rev-vdW-DF2 predicts that the band of the antisymmetric C-H stretch of CH3 bonded to N (the higher in wavenumber of 2 such; 3 modes per cell) at the reacting site after the step N-H* + Hf(NEtMe)4 → N-Hf(NEtMe)3* + HNEtMe on Si(100)-(2×1):H,NH2 (one of each per dimer, NH2 at the same end of every dimer in a row) (1.2 nm² cell) (remark: the product may have lower forms) has an avg. bond length (stretching bonds) of 1.104 Å.